Q: What does r²SCAN give for LuCu3S3 [R-3]?
A: The V/N is 17 Å^3/atom.

Task: estimate the r²SCAN result for Y4NiPt3 [Pmm2] (no spin).
Answer: V/N 22 Å^3/atom

Task: estimate the r²SCAN result for CsBaSb [P4/nmm].
Answer: V/N 53 Å^3/atom

Task: estimate the GGA-PBE result for Sc2Ti3Si3 [P6_3/mcm].
Answer: V/N 17 Å^3/atom